Calculations on a surface Ti atom (bonded to 8 Si, and to O and C of the adsorbate; 0.1 Å above the adsorbate-free surface's top heavy atom) beside reacted Co(CO)3(NO) (split into C3CoO3 (on Si and Ti), N (on Si and Ti) and O (on Si and Ti)) on bare C54-TiSi2(001) (coverage 0.64 per nm²) with r2SCAN ΔSCF on r2SCAN+rVV10 geometries (remark: its lab check passed, but had no case like this; the thin slab distorts; the surface is metastable, as it has a lower form; other products may be lower) yield a core-level Ti 2p3/2 binding-energy shift (relative to the substrate's own line) of 0.70 eV, an initial-state part of the Ti 2p3/2 shift (relative to the substrate's own line) of 0.98 eV and a final-state (screening) part of the Ti 2p3/2 shift (relative to the substrate's own line) of -0.28 eV. Calculations on a surface Ti atom (bonded to 5 O, and to Cl of the adsorbate; 0.8 Å below the adsorbate-free surface's top heavy atom) beside intact adsorbed Cl2 on bare anatase TiO2(101) (coverage 0.86 per nm²) with PBEsol ΔSCF on r2SCAN+rVV10 geometries (remark: its lab check passed, but had no case like this; less sure for a transition metal in a compound) yield a core-level Ti 2p3/2 binding-energy shift (relative to the substrate's own line) of -0.10 eV.